* GdCuGe in P63/mmc: DFT-r2SCAN mean Bader charge (Gd) 1.60 e, mean Bader charge (Cu) -0.44 e, mean Bader charge (Ge) -1.16 e
* Bi6TiV2O16 in C2: DFT-r2SCAN electron density of states mass 2.0 m_e, effective density of conduction states at 300 K 6.9e+19 per cm³, distance to the next conduction band 0.44 eV, hole mass 5.2 m_e, hole density of states mass 7.8 m_e, effective density of valence states at 300 K 5.5e+20 per cm³
* monoclinic ordered Ni$_3$Ga$_{1.5}$Al$_{0.5}$ in P2$_1$/m: DFT-r2SCAN electrons per atom (filled shells, Al 3p) 2.4, band centre from the Fermi level (filled shells, Al 3p) -4.54 eV
* tetragonal CaCu$_4$As$_3$ in P4/mmm: DFT-r2SCAN field gradient Vzz (Ca) -0.14 ×10²¹ V/m², field gradient's asymmetry (Ca) 0.00, quadrupole coupling size (Ca) 0.136 MHz, highest NQR line (Ca) 0.029 MHz, field gradient Vzz (Cu) 0.95 ×10²¹ V/m², field gradient's asymmetry (Cu) 0.63